Ga2AlP2As [Imm2] | DFT (PBEsol) | incompressibility 80 GPa
CdI2-type platinum dioxide, atomically thin sheet, 1L | PBE+D3(BJ) | ionisation energy 6.96 eV
BiFe2AlO6 [R3], Pb(Bi) defect, 1 in every 4 substituted | mBJ | total spin magnetic moment of the cell 3 μB | largest atomic spin magnetic moment 4.037 μB
CsKSnCl6 [F-43m] | DFT (PBE) (remark: doubtful) | mh* (harmonic average over directions) 1.876 m0
hcp Re [P63/mmc], (11-20) surface, 9.6 Å film | DFT (r2SCAN) (remark: doubtful: it includes the strain energy of another functional's geometry) | surface energy 3.21 J/m^2
LiBi2(010) surface [Cmcm], film 7.6 angstroms in thickness | DFT (PBEsol) | surface energy 0.48 J/m^2
PtAl [P4/mmm], (110) surface, 9.1 Å film | DFT (PBE) | N(E) within ~0.2 eV of EF 0.323 states/eV per atom
NbWMo2S8 [P1], V(S)⁰ defect (site 3 of 8), 24-atom supercell, elemental reference states | DFT (LDA) (remark: doubtful: it includes the strain energy of another functional's geometry) | E_form 4.03 eV
alane(11-20) surface [R-3c], film 8.8 angstroms in thickness | DFT (PBE) | CBM depth below vacuum 4.31 eV
HfZrTiN3 [P3m1] | DFT (PBEsol) | heat of formation -1.93 eV per atom
α-magnesium hydride, Ga(Mg) defect, 1 in every 16 substituted | DFT (PBEsol) (remark: doubtful) | total spin magnetic moment of the cell 0.097 μB | largest atomic spin magnetic moment 0.024 μB
MgCd3Zn2S6 [C2] | DFT (PBEsol) | heat of formation -0.80 eV per atom
GaAlN2(11-20) surface [P3m1], film 7.9 angstroms in thickness | DFT (PBEsol) | surface energy 2.14 J/m^2
SnGeSi8C10 [C222] | DFT (PBE) (remark: doubtful) | mh* (harmonic average over directions) 0.506 m0
ZrFe6Si6 [P6/mmm] | MACE-MPA-0 (machine-learned potential) (remark: not the ground state) | Hill-averaged shear modulus GH 100.3 GPa | Hill Young's modulus EH 250.2 GPa | elastic stiffness constant C11 305.5 GPa | elastic stiffness constant C12 116.3 GPa | elastic stiffness constant C13 66.94 GPa | elastic stiffness constant C33 370.6 GPa
alpha-gallium, Ge(Ga) defect, 1 in every 32 substituted | DFT (PBEsol) | ΔE_sub 0.21 eV
Al2In2P2AsSb [Pmm2] | DFT (LDA) | V/N 24.9 Å^3/atom
NbPbS2 [P63/mmc], Se(S) defect, with 25% selenium | SCAN (remark: doubtful) | N(E) within ~0.4 eV of EF 0.336 states/eV per atom
MnFeCo2 [P4mm] | DFT (PBEsol) (remark: doubtful) | incompressibility 171 GPa
4H-zinc sulphide(10-10) surface, film 13.3 angstroms in thickness | HSE06@PBE | computed lowest direct bandgap 2.979 eV [lab value: bulk ZnS (4H, P63mc): band gap = 3.85 eV]
Pb5Ge3Se8, atomically thin sheet | DFT (PBE) | mean nearest-neighbour (NN) spacing 2.687 Å | z_max − z_min of the atomic positions 2.867 Å | lattice parameter a 8.928 Å | b-axis lattice constant 16.94 Å | average distance between Ge and its 3 nearest neighbours 2.646 Å | average distance between Pb and its 3 nearest neighbours 2.918 Å
Ga3Al2P5 [R3m], (11-20) surface, 3.9 Å film | DFT (PBEsol) | CBM depth below vacuum 3.84 eV
breithauptite (NiSb) [P63/mmc], (10-10) surface, 13.8 Å film | DFT (PBE) | surface energy 0.78 J/m^2
TiV3O8 [P2/m] | MACE-MPA-0 (machine-learned potential) | incompressibility 207 GPa